We ran BEEF-vdW on Pd5PbSb in P4/mmm and found that its electronic density of states near the Fermi level (within about 0.2 eV) is 0.465 states/eV per atom. We ran BEEF-vdW on orthorhombic In<sub>2</sub>B<sub>2</sub>As<sub>3</sub>Sb in #42 and found that its electronic density of states near the Fermi level (within about 0.2 eV) is 0.072 states/eV per atom. We ran AM05 on monoclinic Au<sub>7</sub>Co<sub>3</sub> in #12 and found that its electronic density of states near the Fermi level (within about 0.2 eV) is 1.219 states/eV per atom, its spin polarisation of the electronic states near the Fermi level is -77.40 % and its maximum atom-resolved spin moment is 1.804 μB. When tetragonal IrZr in #123 is calculated with GGA-PBEsol, the electronic density of states near the Fermi level (within about 0.2 eV) is 0.925 states/eV per atom, the mean Fermi velocity ⟨v<sub>F</sub>⟩ is 5.039 10⁵ m/s, the polycrystalline shear modulus in the Voigt-Reuss-Hill approximation is 49.83 GPa, the modulus of elasticity (Hill average) is 138.5 GPa, the elastic constant C<sub>11</sub> is 251.4 GPa and the elastic constant C<sub>12</sub> is 170.9 GPa. We ran GGA-PBEsol on ScPt6Ag in P4/mmm (+1.6% biaxial strain in the (001) plane, other dimensions held) and found that its electronic density of states near the Fermi level (within about 0.2 eV) is 0.975 states/eV per atom, its energy relative to the unstrained structure is 11.84 meV per atom and its avg. in-plane stress (+ = tension) is 7.327 GPa. When B2 RuHf is calculated with DFT-LDA, the electronic density of states near the Fermi level (within about 0.2 eV) is 0.243 states/eV per atom and the mean Fermi velocity ⟨v<sub>F</sub>⟩ is 7.245 10⁵ m/s. When Ta6Te3S in Amm2 (at 6 GPa) is calculated with vdW-DF, the electronic density of states near the Fermi level (within about 0.2 eV) is 0.604 states/eV per atom. When rhombohedral Sc<sub>3</sub>S<sub>2</sub> in #166 (-1.5% equibiaxial strain in (10-10)) is calculated with DFT-LDA, the electronic density of states near the Fermi level (within about 0.2 eV) is 0.973 states/eV per atom.